Simulation summary

| crystal | space group | system | method | remark | ω_max(Γ) [cm-1] | observed |
|---|---|---|---|---|---|---|
| CaPb₂SnTe₄ | P2/m | - | PBEsol | without LO-TO splitting | 169 | - |
| rutile-type iridium(IV) oxide | - | uniaxial strain ε = +2% along [100] | PET-OMAD-S (machine-learned potential) | without LO-TO splitting | 765 | unstrained IrO2 (rutile, P42/mnm): highest zone-centre phonon = 752 cm⁻¹ (A1g, highest of Raman-active modes only, Raman scattering) |
| Cd₆SeTe₅ | P4̄m2 | - | Stillinger-Weber (force field) | without LO-TO splitting | 237 | - |
| Fr₃Cs₃H₂Br₄ | C2/m | - | PBEsol | without LO-TO splitting | 524 | - |
| Ca₂Mg₃Pd | R3̄m | - | PBEsol | without LO-TO splitting | 307 | - |
| CaLaGaSi | Amm2 | - | PET-MAD-S 1.6 (machine-learned potential) | without LO-TO splitting | 251 | - |
| AuGeAs2 | C2/m | at 20 GPa | r2SCAN | without LO-TO splitting | 237 | - |
| TaZr₂Te₆ | P3̄m1 | - | r2SCAN+D3(BJ) | without LO-TO splitting | 235 | - |